tetragonal Sc4Co intermetallic [#87]; DFT-PBEsol; unit cell dimension a: 7.912 Å; unit-cell parameter c: 3.201 Å; theoretical density: 3.957 g/cm³; average distance from each atom to its closest neighbor: 2.664 Å; smallest interatomic separation: 2.664 Å
BaMgSi [Pnma], (010) surface, 11.9 Å film; HISS+SOC; calculated smallest direct gap: 0.502 eV
hexagonal GeSi5 [#186], neutral vacant Si site (VSi) (site 3 of 5), 48-atom supercell, Ge-rich conditions; DFT-r2SCAN (remark: doubtful: the cell, or its vacuum, may be too small for this result); E_f: 2.9 eV
triclinic Sr2B2S5 [#1], Ag on the Sr site (AgSr) (8-fold site), substitution level 1/8; DFT-HSE06; unit cell dimension a: 5.243 Å; lattice parameter b: 6.190 Å; unit-cell parameter c: 8.248 Å; mean dopant–neighbour distance over the 8 closest atoms: 2.925 Å; relative variation of the volume per atom: -3.076 %